{"compound": "MnSe", "space_group": "No. 186", "system": "(101̄0)-oriented surface, 10.8 Å thick film", "method": "DFT (r2SCAN)", "remark": "not the ground state", "net spin moment [μB/atom]": 2.50}
{"compound": "BaRh₂Sn", "space_group": "No. 194", "system": "(101̄0)-oriented surface, 3.9 Å thick film", "method": "DFT (PBEsol)", "electronic density of states near the Fermi level (within about 0.2 eV) [states/eV per atom]": 1.070}
{"compound": "MnSnSe4", "system": "sheet", "method": "DFT (PBEsol)", "electronic density of states near the Fermi level (within about 0.4 eV) [states/eV per atom]": 0.311, "spin polarization near the Fermi level [%]": -17.34, "maximum atom-resolved spin moment [Bohr magnetons]": 2.804}
{"compound": "Ac4SiGeI4", "space_group": "P2/m", "method": "rev-vdW-DF2", "remark": "doubtful", "effective mass of electrons [m0]": 0.32}
{"compound": "MoPAs", "space_group": "No. 12", "system": "neutral antisite Mo on the As sublattice, 36-atom supercell", "method": "hybrid DFT (HSE06)", "electronic density of states near the Fermi level (within about 0.4 eV) [states/eV per atom]": 0.265}
{"compound": "W₂Pt₄Ni₃", "system": "film with its surfaces parallel to the (100) planes, ca. 8 Å thick, in the ordered crystal's own setting", "method": "DFT (PBEsol)", "electronic density of states near the Fermi level (within about 0.2 eV) [states/eV per atom]": 0.859}
{"compound": "CoSn₄", "space_group": "No. 125", "system": "(100)-oriented surface, 9.3 Å thick film", "method": "DFT (r2SCAN)", "surface energy [J/m^2]": 0.84}
{"compound": "AgInS₂", "space_group": "No. 33", "system": "(100)-oriented surface, 14.0 Å thick film", "method": "WC", "ionization potential (IP) [eV]": 5.70}
{"compound": "Co₅Ga₄Al", "space_group": "No. 123", "system": "(110)-oriented surface, 8.0 Å thick film", "method": "hybrid DFT (HSE06)", "calculated band gap [eV]": 0.00}
{"compound": "In₆As₅Sb", "space_group": "No. 5", "system": "neutral As vacancy (site 3 of 5), vs. pure elements, 36 atoms/cell", "method": "hybrid DFT (HSE06)", "remark": "doubtful: it includes the strain energy of another functional's geometry", "formation energy E_f [eV]": 2.92}
{"compound": "Ir₄Ni", "space_group": "No. 87", "system": "(100)-oriented surface, 11.9 Å thick film", "method": "vdW-DF-cx", "electron work function [eV]": 5.17}
{"compound": "Ga₃BP₄", "space_group": "No. 25", "method": "r2SCAN+D3(BJ)", "effective mass of electrons [m0]": 0.39}
{"compound": "ZrAuIn", "space_group": "No. 189", "system": "(101̄0)-oriented surface, 12.4 Å thick film", "method": "DFT (r2SCAN)", "electronic density of states near the Fermi level (within about 0.2 eV) [states/eV per atom]": 0.727}
{"compound": "SrPd₂In", "space_group": "No. 194", "system": "(101̄0)-oriented surface, 11.9 Å thick film", "method": "DFT (r2SCAN)", "surface energy [J/m^2]": 1.13}
{"compound": "Sr3Bi2Se6", "space_group": "R-3m", "system": "neutral Sr-on-Bi antisite, 33-atom cell, from the pure elements", "method": "HSE06+D3(BJ)", "remark": "doubtful: it includes the strain energy of another functional's geometry", "formation energy E_f [eV]": -2.77}
{"compound": "NbW₄S₈Se₂", "space_group": "No. 8", "system": "2D sheet, 2L", "method": "hybrid DFT (HSE06)", "electronic density of states near the Fermi level (within about 0.2 eV) [states/eV per atom]": 0.192}